DFT results

| formula | case | functional | remark | zero-point correction to the forward barrier (with hydrogen) [eV] | zero-point correction to the forward barrier (with deuterium) [eV] | zero-point correction to the reverse barrier (with hydrogen) [eV] | zero-point correction to the reverse barrier (with deuterium) [eV] | zero-point correction to the reaction energy (with hydrogen) [eV] | zero-point correction to the reaction energy (with deuterium) [eV] |
|---|---|---|---|---|---|---|---|---|---|
| N vacancy near the interface of SiO₂ deposited on the polar faces of GaN | 5.9 Å into the GaN from interface 2, the N face, (000-1), of GaN against SiO2, total charge +2, reaction: H in the N vacancy → the vacancy + H on a nearby anion | DFT-r2SCAN | one path at one site in one model; only H's modes are counted; not checked against measurements | 0.009 | 0.006 | -0.152 | -0.108 | 0.161 | 0.114 |
| N vacancy near the interface of Si₃N₄ deposited on the polar faces of GaN | 3.4 Å into the amorphous Si3N4 from interface 1, the Ga face, (0001), of GaN against Si3N4, total charge +2, reaction: H in the N vacancy → the vacancy + H on a nearby anion | DFT-r2SCAN | one path at one site in one model; the reactants have a lower arrangement; only H's modes are counted; not checked against measurements | -0.070 | -0.050 | -0.193 | -0.136 | 0.122 | 0.087 |
| nitrogen dangling bond backed by two silicon atoms in the vicinity of the interface between a nitrided SiO₂ film and (001)-oriented silicon | 1.9 Å into the amorphous SiO2 from interface 2, total charge 0, reaction: N-H + H′2 → N-H′ + HH′ | DFT-r2SCAN | one path at one site in one model; only H's modes are counted; the same calculation in HSE06 missed its lab check | -0.021 | -0.015 | -0.020 | -0.014 | -0.001 | -0.001 |
| O vacancy in the near-interface region of amorphous Al₂O₃ on (001)-oriented bixbyite In₂O₃ | 0.0 Å into the bixbyite In2O3 from interface 1, total charge +1, reaction: H in the O vacancy → the vacancy + H on a nearby anion | DFT-r2SCAN | one path at one site in one model; the products have a lower arrangement; only H's modes are counted; not checked against measurements | -0.044 | -0.031 | -0.172 | -0.121 | 0.128 | 0.090 |
| oxygen vacancy near the a-SiO₂/a-InGaZnO₄ interface (model 2) | 2.3 Å into the amorphous InGaZnO4 from interface 1, total charge +1, reaction: H in the O vacancy → the vacancy + H on a nearby anion | DFT-r2SCAN | one path at one site in one model; may include a change elsewhere in the stack; the products have a lower arrangement; the end differs between HSE06 and r2SCAN; only H's modes are counted; not checked against measurements | -0.067 | -0.048 | -0.182 | -0.129 | 0.114 | 0.081 |
| Si dangling bond bonded to two C atoms and one N atom near the interface between nitrided SiO₂ and 4H-SiC(112̄0) | 0.6 Å into the 4H-SiC from interface 2, total charge 0, reaction: Si-H + H′2 → Si-H′ + HH′ | DFT-r2SCAN | one path at one site in one model; only H's modes are counted; the same calculation in HSE06 missed its lab check | -0.042 | -0.030 | 0.018 | 0.013 | -0.060 | -0.042 |
| an O vacancy near the interface of orthorhombic Hf0.5Zr0.5O2(100) on amorphous SiO2 | 5.0 Å into the amorphous SiO2 from interface 1, total charge 0, reaction: Si-Si + H2O → Si-OH + H-Si | DFT-r2SCAN | one path at one site in one model; may include a change elsewhere in the stack; the products have a lower arrangement; the start differs between HSE06 and r2SCAN; only H's modes are counted, with one too many at the saddle; not checked against measurements | -0.066 | -0.047 | 0.002 | 0.001 | -0.068 | -0.048 |
| regular O atom near the a-Al₂O₃/a-InGa₃Zn₂O₈ interface | 0.4 Å into the amorphous Al2O3 from interface 2, total charge +1, reaction: O-H → H on another O, sought towards the channel's middle | DFT-r2SCAN | one path at one site in one model; the start is hardly a minimum; only H's modes are counted, with one too many at the saddle; not checked against measurements | -0.051 | -0.036 | -0.094 | -0.066 | 0.042 | 0.030 |
| As dangling bond backed by one As atom, one Ga atom and one In atom near the Al₂O₃ interface with the As-terminated (001) face of In₀.₅Ga₀.₅As | 1.3 Å into the In0.5Ga0.5As from interface 1, the upper As-terminated (001) face of In0.5Ga0.5As against Al2O3, total charge +1, reaction: As-H → bare As + H in a nearby bond | DFT-r2SCAN | one path at one site in one model; the bonds that change differ from those named; a higher saddle may be missing; only H's modes are counted, with one too many at the saddle; not checked against measurements | -0.030 | -0.021 | -0.031 | -0.022 | 0.001 | 0.001 |